Calculated properties

[rigid-ion Morse (force field)] cubic Ba2ZrTiO6 (Fm-3m), -2% (001) biaxial strain: wavenumber of the lowest-lying optical phonon at the Brillouin zone centre (negative if imaginary) = 121.3 1/cm
[DFT (PBEsol)] orthorhombic HfSnO4 (Cmmm), under uniaxial strain of +2.4% in the [001] direction, other dimensions fixed: wavenumber of the lowest-lying optical phonon at the Brillouin zone centre (negative if imaginary) = 113.9 1/cm
[DFT (PBEsol)] cubic Sb2Ti2O7 (Fd-3m): wavenumber of the lowest-lying optical phonon at the Brillouin zone centre (negative if imaginary) = -203.9 1/cm
[DFT (PBEsol)] rhombohedral Si3C (R3m), ε_[0001] = -1%, uniaxial: wavenumber of the lowest-lying optical phonon at the Brillouin zone centre (negative if imaginary) = 133.4 1/cm
[PET-OMAD-S (machine-learned potential)] SiGe (P-3m1): wavenumber of the lowest-lying optical phonon at the Brillouin zone centre (negative if imaginary) = 45.64 1/cm
[PET-OMat-S (machine-learned potential)] In2GaNSb2 (Imm2) (remark: doubtful: it relaxed to a cell whose proportions differ from the given one's by over 8%): wavenumber of the lowest-lying optical phonon at the Brillouin zone centre (negative if imaginary) = 45.14 1/cm
[PBE+D3(BJ)] HfSSe (P3m1), +4.5% uniaxial strain along [0001], other dimensions held: wavenumber of the lowest-lying optical phonon at the Brillouin zone centre (negative if imaginary) = 105.0 1/cm
[r2SCAN meta-GGA] cubic SrSi2 (P4_132), -3% (111) biaxial strain: wavenumber of the lowest-lying optical phonon at the Brillouin zone centre (negative if imaginary) = 66.90 1/cm
[MACE-MPA-0 (machine-learned potential)] hexagonal ScCo4Si (P-6m2): wavenumber of the lowest-lying optical phonon at the Brillouin zone centre (negative if imaginary) = 63.38 1/cm
[DFT (PBEsol)] rhombohedral MgZnSi2O6 (R3): wavenumber of the lowest-lying optical phonon at the Brillouin zone centre (negative if imaginary) = 150.1 1/cm
[PET-OMAD-S (machine-learned potential)] tetragonal Pb2SeTe (P4/mmm), ε_[110] = +1.5%, uniaxial: wavenumber of the lowest-lying optical phonon at the Brillouin zone centre (negative if imaginary) = -46.07 1/cm
[SevenNet-0 (machine-learned potential)] TiNiGe2Si2 (F222): wavenumber of the lowest-lying optical phonon at the Brillouin zone centre (negative if imaginary) = -32.95 1/cm
[PET-OMAD-S+D3(BJ) (machine-learned potential)] wurtzite GaSb (P63mc), -0.5% biaxial strain in the (0001) plane: wavenumber of the lowest-lying optical phonon at the Brillouin zone centre (negative if imaginary) = 36.17 1/cm
[DFT (PBE)] rhombohedral Li2TaNbS6 (R3), -2% (0001) biaxial strain: wavenumber of the lowest-lying optical phonon at the Brillouin zone centre (negative if imaginary) = 63.43 1/cm
[DFT (PBEsol)] InGaSe2, isolated sheet: wavenumber of the lowest-lying optical phonon at the Brillouin zone centre (negative if imaginary) = 44.33 1/cm
[DFT (PBE)] sphalerite-type CdTe, +2.4% (001) biaxial strain: wavenumber of the lowest-lying optical phonon at the Brillouin zone centre (negative if imaginary) = 125.3 1/cm